Calculated properties

In4La3Ni4 (Immm, no. 71)
functional: r2SCAN meta-GGA
permittivity at 633 nm (ε1): 1.6
permittivity at 633 nm (ε2): 23

CrFeGeMn (F-43m, no. 216)
functional: r2SCAN meta-GGA
permittivity at 633 nm (ε1): 20
permittivity at 633 nm (ε2): 15

As2Te6Ti (C2/m, no. 12)
functional: r2SCAN+rVV10
permittivity at 633 nm (ε1): 5.8
permittivity at 633 nm (ε2): 14

Cu2In3Y2 (C2/m, no. 12)
functional: r2SCAN meta-GGA
permittivity at 633 nm (ε1): -6.3
permittivity at 633 nm (ε2): 19